DFT results

| crystal | symmetry | case | theory | remark | result |
|---|---|---|---|---|---|
| amorphous In-Ga-Zn oxide (In:Ga:Zn = 4:2:3) | - | O atom (of a hydroxyl; neighbours In at 2.14 Å (which has 6 O), In at 2.18 Å (6 O), In at 2.22 Å (6 O); H at 1.020 Å; 1.02 Å from the defect) at interstitial H (charge -1; as a hydroxyl; nearest metals Zn at 2.4 Å, Zn at 2.6 Å, Ga at 2.7 Å, In at 2.8 Å and In at 2.8 Å) | LAK ΔSCF on r2SCAN geometries | a learned potential made the glass; metals trap two of the electrons, and in HSE06 such forms are almost never as stable as charge +1; without the cell's charged background, about 0.2 eV higher per unit of positive charge | O 1s binding energy relative to the average for oxygen in the defect-free film 1.02 eV |
| amorphous InGaZnO4 of low density (5.24 g/cm³) | - | O atom (neighbours Zn at 1.95 Å (which has 4 O), In at 2.05 Å (5 O), In at 2.07 Å (5 O)), defect-free, quenched sample 1 | r2SCAN ΔSCF | not checked against measurements; a learned potential made the glass | O 1s binding energy relative to the average for oxygen in the defect-free film -0.54 eV |
| clean (111) surface of rhodium | - | O atom (in H2O; bonded to 2 H, and to Rh of the surface) of reacted H2O2 (split into O (on Rh) and H2O (on Rh)), adsorption density 1.01 nm⁻² | RPBE ΔSCF on r2SCAN+rVV10 geometries | not checked against measurements; other products may be lower | vacuum-referenced O 1s binding-energy shift ΔEb (adsorbate-free work function φ added) from O attached to H and O in gaseous H2O2 -2.79 eV |
| SiO2/strained-Si0.75Ge0.25(001) (in-plane lattice constant of Si) | - | O atom (bonded to 2 Si at 1.59 to 1.74 Å with an angle of 125°; 3.4 Å from the defect's centre; 1.4 Å into the amorphous SiO2 from the interface) at an O vacancy with added F (charge -1; 3.8 Å into the amorphous SiO2 from the interface) in a stack | r2SCAN ΔSCF on HSE06 geometries | atoms' shifts narrowly missed their lab check; one small model of the interface; the alloy is an ordered stand-in | core-level shift (CLS) of O 1s from its mean binding energy inside the pristine (defect-free) amorphous SiO2 -2.05 eV |
| α-cristobalite SiO2(101) with 4.9 single silanols per nm² | - | O atom (in C6H19AlHfN3O2; bonded to Al and Hf) of the adsorbed product of the step Al-O-H* + Hf(NMe2)4 → Al-O-Hf(NMe2)3* + HNMe2 (earlier: AlMe3 monomer binds at O-H and loses Me as CH4, then H2O replaces the grafted group's Me with OH, releasing CH4 (twice)), coverage 0.61 per nm² | r2SCAN ΔSCF on r2SCAN+rVV10 geometries | not checked against measurements; the product may have lower forms | O 1s BE shift from O with 2 bonded H neighbors in H2O vapor -3.89 eV; O 1s CLS in the initial-state approximation, relative to O bonded to 2 H in an isolated H2O molecule -0.62 eV; final-state term of ΔBE(O 1s) vs. gas-phase H2O (reference O bonded to 2 H) -3.27 eV |
| amorphous In-Zn oxide (In:Zn = 1:5) | - | O atom (neighbours In at 2.10 Å (which has 5 O), Zn at 2.12 Å (4 O), In at 2.15 Å (6 O), In at 2.18 Å (5 O); 2.73 Å from the defect) at interstitial H (charge -1; as H on metal; nearest metals Zn at 1.7 Å, Zn at 1.9 Å, In at 2.5 Å, Zn at 2.6 Å and Zn at 2.7 Å) | LAK ΔSCF on r2SCAN geometries | not checked against measurements; a learned potential made the glass; usually not the lowest form at this charge; without the cell's charged background, about 0.2 eV higher per unit of positive charge | O 1s binding energy relative to the average for oxygen in the defect-free film 0.40 eV |
| amorphous Al2O3/amorphous InGaZnO4 heterostructure | - | O atom (bonded to 1 Ga at 1.80 Å and 2 Zn at 1.98 to 2.00 Å; 3.3 Å from the defect's centre; 1.2 Å into the amorphous InGaZnO4 from the interface) at an O vacancy with added N (charge +3; spin moment 2 μB; 2.7 Å into the amorphous InGaZnO4 from the interface) in a stack | r2SCAN ΔSCF on HSE06 geometries | atoms' shifts narrowly missed their lab check; one small model of the interface; the mean of any spin-split line; includes a wider rearrangement of the stack; atoms move off their sites | O 1s chemical shift relative to the same atom in the absence of the defect 1.45 eV |
| a-HfO2 (6.7 OH/nm²) | - | O atom (in Cl4MoO; bonded to Mo) of reacted MoOCl4 (split into Cl3MoO (on O) and Cl (on Hf)), adsorption density 0.84 nm⁻² | r2SCAN ΔSCF on r2SCAN+rVV10 geometries | not checked against measurements; one small patch, and a learned potential made the glass; other products may be lower; less sure, as electrons probably drifted into a level that the hole pulls down | O 1s core-level shift (CLS) from the line of O bound to Mo in gas-phase MoOCl4 -2.98 eV; O 1s BE shift due to final-state effects, referenced to O bound to Mo in MoOCl4 vapor -1.06 eV |
| corundum (aluminum oxide) | - | Mo dopant on an Al site, charge +3, atom: O with 1 Mo at 1.83 Å and 3 Al at 1.94 to 2.15 Å, 1.8 Å from the defect | r2SCAN ΔSCF | such values missed their lab check | O 1s core-level binding energy shift from the defect-free crystal 2.18 eV; initial-state O 1s binding-energy shift with respect to the pristine crystal 3.36 eV; ΔEB(O 1s) due to final-state effects (vs. the pristine host) -1.18 eV |
| clean (111) surface of copper | - | O atom (bonded to O, and to 2 Cu of the surface; one of 2 alike) of intact adsorbed O2, adsorption density 1.14 nm⁻² | RPBE ΔSCF on r2SCAN+rVV10 geometries | not checked against measurements | XPS chemical shift of O 1s vs. O bonded to 2 H in H2O(g) (adsorbate-free surface work function added) -5.01 eV |
| a-Al2O3/β-Ga2O3(-201) | - | O atom (bonded to 3 Al at 1.76 to 2.08 Å; 4.8 Å from the defect's centre; 3.5 Å into the amorphous Al2O3 from the interface) at an O vacancy (charge 0; 5.4 Å into the amorphous Al2O3 from the interface) in a stack | PBEsol ΔSCF on HSE06 geometries | atoms' shifts narrowly missed their lab check; one small model of the interface; the glass has partly ordered; includes this model's interface dipole | core-level O 1s binding-energy shift (relative to the mean line inside the β-Ga2O3 without the defect) -0.17 eV; initial-state part of the O 1s shift (relative to the mean line inside the β-Ga2O3 without the defect) -1.03 eV; final-state (screening) part of the O 1s shift (relative to the mean line inside the β-Ga2O3 without the defect) 0.86 eV |
| Ir(111), with a quarter layer of O in fcc hollows (2×2) | - | O atom (bonded to C; one of 4 alike) of intact adsorbed Mo(CO)6, coverage 0.98 per nm² | PBEsol ΔSCF on r2SCAN+rVV10 geometries | not checked against measurements; partly dissociated, with a bond stretched by over 18%; at best metastable, as a reacted form is lower; a bond of the surface opens | shift in oxygen 1s binding energy, referred to the vacuum level by adding the adsorbate-free surface's work function, from that of oxygen bonded to carbon in molybdenum hexacarbonyl vapor -1.54 eV |
| amorphous In-Ga-Zn-O (In:Ga:Zn = 1:1:4) | - | O atom (neighbours Ga at 1.87 Å (which has 4 O), Zn at 1.98 Å (3 O), Zn at 2.01 Å (5 O), Zn at 2.15 Å (4 O); 2.55 Å from the defect) at an O vacancy holding one H (charge +1; as H on metal; the missing O was bonded to 1 In and 3 Zn; nearest metals Zn at 1.9 Å, Zn at 1.9 Å, Zn at 1.9 Å, In at 2.4 Å and Zn at 3.4 Å) | LAK ΔSCF on r2SCAN geometries | not checked against measurements; a learned potential made the glass; without the cell's charged background, about 0.2 eV higher per unit of positive charge | O 1s binding energy relative to the average for oxygen in the defect-free film 0.13 eV |
| non-crystalline HfO2 on top of a single MoS2 monolayer | - | O atom (bonded to 1 H at 0.97 Å and 1 Hf at 1.93 Å with an angle of 124°; 1.4 Å into the amorphous HfO2 from the interface) in a stack | PBEsol ΔSCF on HSE06+D3(BJ) geometries | atoms' shifts narrowly missed their lab check; one small model of the interface | O 1s binding energy shift relative to the average inside the amorphous HfO2 0.03 eV; initial-state ΔBE(O 1s) vs. mean line in the a-HfO2 interior -0.53 eV; final-state part of the O 1s CLS (vs. a-HfO2 interior mean) 0.56 eV |
| 2×1-reconstructed Si(100) slab with both atoms of every dimer singly H-terminated | - | O atom (bonded to 2 Si of the surface) of reacted RuO4 (split into O2Ru (on Si) and 2 × O (on Si)), adsorption density 0.85 nm⁻² | r2SCAN ΔSCF on r2SCAN+rVV10 geometries | not checked against measurements; other products may be lower | O 1s core-level shift (CLS) from the line of O bound to Ru in gas-phase RuO4 -3.47 eV; ΔBE_initial(O 1s) vs. O bonded to Ru in RuO4(g) -2.22 eV; O 1s BE shift due to final-state effects, referenced to O bound to Ru in RuO4 vapor -1.25 eV |
| SiO2 on (001) silicon (model 3) | - | O atom (bonded to 2 Si at 1.62 to 1.64 Å with an angle of 131°; 3.9 Å from the defect's centre; 1.7 Å into the Si from the interface) at a regular Si-Si bond with added H (charge 0; spin moment 1 μB; 0.5 Å into the Si from the interface) in a stack | PBEsol ΔSCF on HSE06 geometries | atoms' shifts narrowly missed their lab check; one small model of the interface; the mean of any spin-split line; the passivant doesn't stay bonded at the defect; the named bond stays whole, and another breaks; includes this model's interface dipole | core-level shift (CLS) of O 1s from its mean binding energy inside the pristine (defect-free) amorphous SiO2 -1.54 eV |
| am-Ga2O3 | - | O atom (neighbours Ga at 1.80 Å (which has 4 O), Ga at 1.82 Å (4 O), Ga at 2.34 Å (4 O); 3.01 Å from the defect) at an O vacancy (charge 0; the missing O was bonded to 3 Ga; nearest metals Ga at 1.1 Å, Ga at 1.7 Å, Ga at 2.6 Å, Ga at 3.1 Å and Ga at 3.5 Å) | LAK ΔSCF on r2SCAN geometries | not checked against measurements; a learned potential made the glass | O 1s binding energy relative to the average for oxygen in the defect-free film -0.66 eV |
| amorphous HfO2 between TiN(001) electrodes with 5.2 more O per nm² | - | O atom (bonded to 3 Hf at 2.04 to 2.18 Å; 2.5 Å from the defect's centre; 4.4 Å into the amorphous HfO2 from the electrode's outer plane) at interstitial O (4.3 Å into the amorphous HfO2 from the electrode's outer plane) in a stack | PBEsol ΔSCF on r2SCAN geometries | atoms' shifts narrowly missed their lab check; one small model of the interface; the stack has a lower, rebuilt form; includes a wider rearrangement of the stack; atoms move off their sites; the shift's zero is unsure by a few tenths of an eV | O 1s BE shift (reference: mean peak position in defect-free amorphous HfO2, 3–5.5 Å from the metal) -0.32 eV; O 1s initial-state BE shift relative to the average for atoms between 3 and 5.5 Å from the metal in pristine amorphous HfO2 -0.32 eV; O 1s final-state shift relative to the mean line of defect-free amorphous HfO2 between 3 and 5.5 Å from the metal 0.00 eV |
| rutile SnO2 | P42/mnm | W on Sn's site, charge +2, atom: O with 1 W at 1.93 Å and 2 Sn at 2.17 to 2.18 Å, 1.9 Å from the defect | HSE06 ΔSCF on r2SCAN geometries | such values missed their lab check | O 1s core-level binding energy shift from the defect-free crystal 1.20 eV |
| amorphous In-Ga-Zn oxide (In:Ga:Zn = 3:1:2) | - | O atom (of those within 4 Å) whose 1s level changes most at interstitial H (charge -1) | HSE06 ΔSCF on r2SCAN geometries | not checked against measurements; a learned potential made the glass; without the cell's charged background, about 0.2 eV higher per unit of positive charge; some sites aren't minima in HSE06; some sites include a lasting rearrangement of the glass; most sites probably have a lower form | O 1s XPS binding-energy shift from the element's mean in the defect-free film (22-site average) -0.28 eV; ΔBE(O 1s) relative to the O mean in the defect-free film (min of 22 sites) -0.86 eV; highest O 1s core-level shift among 22 sites, relative to the mean O 1s binding energy of the defect-free film 0.19 eV; mean O 1s binding-energy shift of the 7 sites coordinated by 2 In and 1 Ga, referenced to the mean for O in the defect-free film -0.16 eV; mean O 1s binding-energy shift of the 4 sites coordinated by 2 In and 1 Zn, referenced to the mean for O in the defect-free film -0.55 eV |
| o-phase Hf0.5Zr0.5O2(100) on an amorphous SiO2 layer | - | O atom (bonded to 1 H at 0.96 Å, 1 Si at 1.67 Å and 1 Zr at 2.32 Å; bonded to the added H; 0.9 Å into the amorphous SiO2 from the interface) at interstitial H (charge +1; 1.4 Å into the amorphous SiO2 from the interface) in a stack | PBEsol ΔSCF on HSE06 geometries | atoms' shifts narrowly missed their lab check; one small model of the interface; the alloy is an ordered stand-in; includes this model's interface dipole | core-level O 1s binding-energy shift (relative to the mean line inside the orthorhombic Hf0.5Zr0.5O2 without the defect) 2.79 eV; initial-state part of the O 1s shift (relative to the mean line inside the orthorhombic Hf0.5Zr0.5O2 without the defect) 1.32 eV; final-state part of the O 1s CLS vs. the mean line in the interior of defect-free o-Hf0.5Zr0.5O2 1.47 eV |
| amorphous Al2O3/amorphous In3GaZn2O8 heterostructure | - | O atom (bonded to 2 Al at 1.79 to 1.80 Å, 1 Zn at 2.02 Å and 1 In at 2.41 Å; 3.2 Å from the defect's centre; 0.7 Å into the amorphous In3GaZn2O8 from the interface) at an O vacancy with added NH (charge +3; spin moment 1 μB; 1.0 Å into the amorphous In3GaZn2O8 from the interface) in a stack | PBEsol ΔSCF on HSE06 geometries | atoms' shifts narrowly missed their lab check; one small model of the interface; the mean of any spin-split line; includes a wider rearrangement of the stack; atoms move off their sites | O 1s chemical shift relative to the same atom in the absence of the defect 1.54 eV |
| tetragonal STO | - | Y dopant on a Ti site, charge -1, atom: O with 1 Ti at 1.85 Å, 1 Y at 2.14 Å and 4 Sr at 2.55 to 3.13 Å, 2.1 Å from the defect | PBEsol ΔSCF on r2SCAN geometries | such values missed their lab check | ΔEB(O 1s) relative to the same site in the perfect lattice -0.05 eV; O 1s BE shift referenced to the mean over O sites in the pristine host -0.04 eV |
| amorphous In-Ga-Zn-O (In:Ga:Zn = 5:1:3) | - | O atom (neighbours In at 2.12 Å (which has 6 O), In at 2.14 Å (6 O), In at 2.20 Å (5 O), In at 2.25 Å (6 O); 2.53 Å from the defect) at interstitial H (charge -1; as H on metal; nearest metals In at 1.9 Å, In at 1.9 Å, In at 2.5 Å, In at 2.8 Å and Zn at 3.3 Å) | LAK ΔSCF on r2SCAN geometries | not checked against measurements; a learned potential made the glass; usually not the lowest form at this charge; without the cell's charged background, about 0.2 eV higher per unit of positive charge | O 1s binding energy relative to the average for oxygen in the defect-free film -0.75 eV |